First-principles data

We ran PBEsol+SOC on the (100) surface of PtNi8 [I4/mmm] (3.7 Å film) and found that its D(E) averaged from about 0.2 eV below to about 0.2 eV above E$_F$ is 1.817 states/eV per atom, its largest single-site spin moment (m$_{max}$) is 0.773 μ_B and its magnitude of the largest atomic orbital magnetic moment is 0.098 μ_B.
When TiTa8 [I4/mmm] is calculated with PBEsol, the D(E) averaged from about 0.2 eV below to about 0.2 eV above E$_F$ is 1.474 states/eV per atom, the Voigt–Reuss–Hill shear modulus is 60.47 GPa, the Young's modulus (Voigt–Reuss–Hill average) is 164.4 GPa, the stiffness matrix element C11 is 261.2 GPa, the stiffness matrix element C12 is 164.2 GPa and the stiffness matrix element C13 is 160.1 GPa.
When the (11$\bar{2}$0) facet of Ni1 Pt3 [R$\bar{3}$m, #166] (film 4.1 angstroms in thickness) is calculated with r2SCAN, the D(E) averaged from about 0.2 eV below to about 0.2 eV above E$_F$ is 0.863 states/eV per atom, the spin polarization near E$_F$ is -61.36 % and the largest single-site spin moment (m$_{max}$) is 1.113 μ_B.
When Ni3CuAl2 [Cmmm] is calculated with MS-B86bl, the D(E) averaged from about 0.2 eV below to about 0.2 eV above E$_F$ is 0.436 states/eV per atom.